Calculated properties

monoclinic BiSb₃S₂Se₂Te₂ (No. 6), under uniaxial strain of -3.6% in the [100] direction; PET-MAD-S 1.6+D3(BJ) (machine-learned potential); energy difference ΔE with respect to the unstrained lattice: 5.857 meV per atom; axial stress under uniaxial loading (tensile positive): -1.767 GPa
Fe5Si7 (I4mm), -3% biaxial strain in the (001) plane, other dimensions held; SevenNet-l3i5 (machine-learned potential); energy difference ΔE with respect to the unstrained lattice: 33.15 meV per atom; mean in-plane normal stress in the tension-positive convention: -15.60 GPa
tetragonal Pt₄Ni₅ (No. 139), biaxial ε_∥ = -0.8%, (001) plane; SevenNet-l3i5 (machine-learned potential); energy difference ΔE with respect to the unstrained lattice: 1.248 meV per atom; mean in-plane normal stress in the tension-positive convention: -1.937 GPa
rhombohedral LiF₂H (No. 166), biaxial ε_∥ = +1.5%, (112̄0) plane; PET-OMAD-S (machine-learned potential); energy difference ΔE with respect to the unstrained lattice: 1.667 meV per atom; mean in-plane normal stress in the tension-positive convention: 2.080 GPa
tetragonal Rh₃IrAl₄ (No. 123), biaxial ε_∥ = +2%, (110) plane; CHGNet 0.3.0 (machine-learned potential); energy difference ΔE with respect to the unstrained lattice: 6.589 meV per atom; mean in-plane normal stress in the tension-positive convention: 3.773 GPa
rock salt stannous telluride, under uniaxial strain of -1.6% in the [001] direction; OFR2; energy difference ΔE with respect to the unstrained lattice: 3.172 meV per atom; axial stress under uniaxial loading (tensile positive): -2.229 GPa
Sn2GeSe6, sheet, +1% biaxial strain in its plane; DFT-PBEsol; energy difference ΔE with respect to the unstrained lattice: 1.904 meV per atom; mean in-plane stress (σ_xx + σ_yy)/2 (negative in compression): 0.830 N/m
monoclinic Rb₂Si₂Se₅ (No. 15), biaxial ε_∥ = -1.2%, (001) plane; PET-OMat-S (machine-learned potential); energy difference ΔE with respect to the unstrained lattice: 0.498 meV per atom; mean in-plane normal stress in the tension-positive convention: -0.195 GPa
YNiSb (F-43m), +0.8% biaxial strain in the (001) plane; DFT (LDA); energy difference ΔE with respect to the unstrained lattice: 1.909 meV per atom; mean in-plane normal stress in the tension-positive convention: 1.953 GPa
monoclinic C₂₂H₁₄N₂O₂S (No. 15), (100)-plane biaxial strain: +1.6%, cell clamped out of plane; r²SCAN+D3(BJ); energy difference ΔE with respect to the unstrained lattice: 0.358 meV per atom; mean in-plane normal stress in the tension-positive convention: 0.346 GPa
rhombohedral Ba₃Y₄O₉ (No. 146), biaxial ε_∥ = -1.2%, (0001) plane; DFT-PBEsol; energy difference ΔE with respect to the unstrained lattice: 3.896 meV per atom; mean in-plane normal stress in the tension-positive convention: -2.950 GPa
MnCu4Hg5 (P4/mmm), +1.2% biaxial strain in the (001) plane; DFT-PBEsol (remark: doubtful); energy difference ΔE with respect to the unstrained lattice: 0.755 meV per atom